DFT results

Crystal, Symmetry, System, Method, Remark, Result
amorphous InGaZnO4 (cooled at 3 K/ps), -, "In atom (bonded to 5 O; to 6 O without the defect; 2.96 Å from the defect) at interstitial H (charge +1; as a hydroxyl; nearest metals Ga at 2.5 Å, Ga at 2.5 Å, In at 2.7 Å, In at 2.7 Å and In at 3.0 Å)", HSE06 on r2SCAN geometries, "such values missed their lab check, which had only other elements; a learned potential made the glass", quadrupole coupling C_Q of ¹¹⁵In -323 MHz
interstitial H near the interface of amorphous Al2O3 on β-Ga2O3(-201), -, "site in a-Al2O3 at 5.3 Å from interface no. 1, bound to 1 O in the +1 state and to 2 Al in the -1 state", TASK, one site in one model; the same calculation in HSE06 missed its lab check, transition level above valence band of β-Ga2O3 (+1/-1) 3.92 eV
Cu, Fm-3m, "kink in the A step (close-packed, with a square microfacet) on the (111) surface, unreconstructed, from the vicinal (15 13 23) surface with kinks 11.4 Å apart and terraces 8.3 Å wide, for the Cu atom with 6 neighbours within 3.03 Å", DFT-PBEsol, -, outward displacement from the bulk site (normal to the vicinal surface) -0.16 Å; mean change in its bond lengths from the bulk -2.8 %; centre of its occupied d states (relative to the Fermi level) -2.33 eV
α-quartz SiO2, P3_221, "H interstitial complexed with a C-on-O substitution, μ_tot(q = 0) = 1 μB, μ_tot(q = -1) = 0 μB", DD-r2SCAN, -, transition level above valence band (0/-1) 7.07 eV; transition level below conduction band (0/-1) 3.51 eV
gas-phase dissociative ionization e⁻ + La(tBu)Cl2 → La(tBu)Cl⁺ (rearranged) + Cl + 2 e⁻, -, -, r2SCAN-D4//ωB97X-D3(BJ), not checked against measurements, thermochemical threshold energy at 0 K 10.42 eV
interstitial H in amorphous Ga-Zn oxide (Ga:Zn = 2:1), -, "charge -1, as a hydroxyl whose O is bonded to Ga at 1.88 Å, Ga at 1.91 Å, with the next O 1.57 Å from H", DFT-r2SCAN, a learned potential made the glass; this method's wavenumbers just missed their lab check, harmonic O-H stretch wavenumber 3152 cm-1; O-H bond length 0.988 Å; Bader charge of H 0.64 e
clean (0001) surface of ruthenium, -, "reaction Ru(EtCp)2 → C14H17Ru* + H* (by C-H scission; Ru(EtCp)2 = bis(ethylcyclopentadienyl)ruthenium) at a full inhibitor layer of pentanenitrile (bound by BuCN → C5H8N* + ½ H2; 2.5 per nm²), less one molecule per cell,, 1.57 nm² surface unit cell, gas-phase pressure of 10 Pa", transition-state theory on r2SCAN+rVV10, not checked against measurements; assumes that the H is carried off; with estimated vibrations, "log10 of the net rate per site in s⁻¹, ignoring competing reactions (150 °C) 2.5; log10 of the net rate per site in s⁻¹, ignoring competing reactions (250 °C) 1.9; log10 of the net rate per site in s⁻¹, ignoring competing reactions (350 °C) 1.4"
"Y-doped polar orthorhombic (Pca2_1) ZrO2 with Y on 6.25% of cation sites, compensating vacancies on 1.56% and uncompensated vacancies on 1.56% of the O sites", -, "fully relaxed, one Zr30Y2O62 SQS, uniform shift-across (SA) switching path through Pbcm, O passing through the cation planes", DFT-PBEsol, not checked against measurements, "switching barrier 131.7 meV per formula unit; energy of the reversed state relative to the start, with the dopants left in place 10.0 meV per formula unit; spontaneous polarization (half the charge switched along c) 66.7 μC/cm²"
reaction PO2Cl(g) + e⁻ → POCl(g) + O⁻(g), -, -, CCSD(T)//ωB97X-D3(BJ), not checked against measurements, thermochemical threshold energy at 0 K 3.45 eV
bare silicon (100) with p(2×2) dimer buckling, -, "one impact of a neutral 50 eV Ar atom, impact along the surface normal, target point offset 0.1 Å from the highest Si, lateral distances 0.10 Å to top Si and 1.82 Å to subsurface Si (1.4 Å deep), substrate temperature 0 K", r2SCAN molecular dynamics, "not checked against measurements; a longer run might end differently; one trajectory, not a mean", "number of the slab's bonds left broken (between the atoms that remain, after relaxing) 10; number of new bonds in the slab (between the atoms that remain, after relaxing) 17"
the aqueous cleavage of the Si-F bond of Si(OSiH3)3-F (a cluster model of fluorinated SiO2) by water (helped by NH4⁺), -, "3 further explicit waters, etchant at 1 mol/L, associative path", ωB97M-V/SMD//B3LYP-D4, this method missed its lab check, "Gibbs energy of the reactant complex relative to the separated reactants (25 °C) 36.8 kJ/mol; Gibbs energy of the first transition state relative to the separated reactants (Si-O forms, 25 °C) 54.1 kJ/mol; Gibbs energy of the first intermediate relative to the separated reactants (adduct, 25 °C) 44.2 kJ/mol; Gibbs energy of the second intermediate relative to the separated reactants (adduct, 25 °C) 67.5 kJ/mol; Gibbs energy of the third transition state relative to the separated reactants (Si-F breaks, 25 °C) 80.8 kJ/mol; Gibbs energy of the product complex relative to the separated reactants (25 °C) 43.2 kJ/mol"
F on O's site in amorphous In-Ga oxide (In:Ga = 1:1), -, "at an O site originally bonded to Ga at 1.88 Å, Ga at 1.93 Å, In at 2.17 Å, Fermi level at the conduction band minimum, against ½F2 and ½O2", DD-PBE0, a learned potential made the glass; not checked against measurements; one site in one model; includes a lasting rearrangement of the glass, formation energy (charge +1) -0.77 eV; formation energy (charge -1) 0.73 eV
gaseous Zr(OiPr)2⁺, -, "doublet, cation of: diisopropoxozirconium", ωB97X-D3(BJ), -, zero-point energy 5.385 eV
one Ga atom filling a single Co vacancy 0.7 Å beneath the Si-terminated (111) facet of CoSi2, -, structural relaxation displaces gallium from the site, BEEF-vdW on rescaled rev-vdW-DF2 geometries, the same calculation in rev-vdW-DF2 missed its lab check on pure metals; the thin clean slab is slightly more stable with its upper planes slid, "substitution energy (Ga taken from gaseous GaH3 minus 3/2 H2, Co returned to ferromagnetic solid Co) -0.36 eV; segregation energy (from the like site 3.8 Å deep, negative if this site is favored) -1.35 eV"
(001)-oriented polar orthorhombic Hf0.5Zr0.5O2 (space group Pca2_1) between short-circuited (110)-oriented tungsten electrodes, -, "8 cation planes thick, ordered alloy, bcc W strained to fit the film, abrupt single-domain model, polarization counted from cubic fluorite, with 1/2 O added for each outermost cation at its top interface, at the top electrode", LDA on r2SCAN+rVV10 geometries, the same calculation in r2SCAN+rVV10 missed its lab check; includes any change in the interface's bonding, change in the electron barrier on polarization switching (pointing away from the electrode minus toward it) 0.25 eV
Ge–O bond scission by H3PO4 in water for GeH(GeH3)2–OH (a cluster model of Ge), -, "extra explicit waters: 3, etchant: 1 M, mechanism: associative", LC-ωPBE-D3(BJ)/SMD//B3LYP-D4, "this method missed its lab check; rough, as its top isn't a saddle", "Gibbs energy barrier at 25 °C (largest rise from the reactants or any minimum reached first) 44.8 kJ/mol; log10 of the Eyring rate per bond in s⁻¹ (25 °C, 1 mol/L of etchant) 4.9"
formation of cyclo[C(CCH2)CCHCHCH]* and H* from cyclo[C(CCH3)CCHCHCH]* on the NiSi(111) facet with Ni/Si termination, -, -, optB88-vdW//rev-vdW-DF2, not checked against measurements, reaction energy (each species adsorbed separately) -0.11 eV
first transition state in the aqueous oxidation of the Si-Ge bond of Si(GeH3)2(OH)-GeH3 (a cluster model of SiGe) by H2O2, -, "3 further explicit waters, etchant at 1 mol/L, multistep oxidation; at this point: Si-O forms and H transfer", B3LYP-D4/C-PCM, -, Si-Ge distance (bond to the leaving group) 2.410 Å; magnitude of the imaginary frequency 426 cm-1; Si-O distance (forming bond) 2.009 Å; angle between the forming bond and the bond to the leaving group 85 degrees
unmodified Cu2O (111) surface, -, "ordered monolayer of the sulfonic acid C6H6O3S (R-SO3H → RSO3* + H*, R = phenyl, H* on a surface anion), 4.84 × 10¹⁴ molecules/cm², 3 per cell", r2SCAN+rVV10 on rev-vdW-DF2 geometries, "this kind of calculation missed its lab check; such changes were mostly too negative; a non-stoichiometric surface may be more stable; not every molecule is bonded to the surface; protons moved, so the layer isn't quite the equation's product; includes a rearrangement of the surface", "change in work function on coating (the step in the vacuum level, with no band bending) -2.15 eV"
the aqueous cleavage of the Si-Cl bond of SiCl(OH)2-Cl by acid hydrolysis with H3O⁺, -, "3 further explicit waters, etchant at 1 mol/L, associative path", r2SCAN-D4/SMD//B3LYP-D4, "this method missed its lab check; the change with temperature is unreliable; probably too high, as the hydronium must stay beside the bond", "log10 of the Eyring rate per bond in s⁻¹ (80 °C, 1 mol/L of etchant) 1.1; log10 of the Eyring rate per bond in s⁻¹ (160 °C, 1 mol/L of etchant) 1.5"
orthorhombic hafnium oxide (HfO2), Pca2_1, "Si-on-Hf substitution complexed with a Mg-on-Hf substitution, lowest-energy structure taken separately for each charge", DFT-r2SCAN, not checked against measurements, "relaxation volume (charge -2, Fermi level at the valence band top) -2.0 Å³; relaxation volume (charge -2, Fermi level at the conduction band bottom) -5.6 Å³; slope of the formation energy with tensile biaxial strain in the (001) plane (charge -2, Fermi level at the valence band top) 120 meV/%; slope of the formation energy with tensile strain under uniaxial stress along [100] (charge -2, Fermi level at the valence band top) 43 meV/%"
hydroxylated α-Al2O3(0001) slab carrying 15.3 bridging OH groups per square nanometer of surface, -, "Zr atom (bonded to 4 F, and to 3 O of the surface) of intact adsorbed ZrF4, at a coverage of 0.73/nm²", r2SCAN ΔSCF on r2SCAN+rVV10 geometries, not checked against measurements; less sure for a transition metal in a compound, core-level Zr 3d5/2 binding-energy shift (relative to Zr bonded to 4 F in gaseous ZrF4) -4.16 eV; initial-state part of the Zr 3d5/2 shift (relative to Zr bonded to 4 F in gaseous ZrF4) -2.58 eV; final-state (screening) part of the Zr 3d5/2 shift (relative to Zr bonded to 4 F in gaseous ZrF4) -1.58 eV
reaction Si(CH3)3(OSiH3) + HF → SiF(CH3)3 + SiH3(OH) in aqueous solution, -, "purely implicit solvation in pure water, undissociated molecules at 1 M", PBE0-D3(BJ)/SMD//B3LYP-D4, checked against only a few measurements; the continuum hydrates HF too weakly, Gibbs energy of reaction at 25 °C -34.0 kJ/mol
polar orthorhombic Hf0.5Zr0.5O2 (space group 29) with cation-site Sc at 6.25% and compensating O vacancies on 1.56% of the O sublattice, -, "(111) film, +3% biaxial strain, Hf15Zr15Sc2O63 SQS cell, homogeneous polarization switching via Pbcm with O crossing the cation planes", DFT-r2SCAN, the same calculation in r2SCAN+rVV10 missed its lab check; real films switch at far lower fields, intrinsic coercive field from the path's steepest slope (forward) 17.7 MV/cm; intrinsic coercive field from the path's steepest slope (backward) 18.0 MV/cm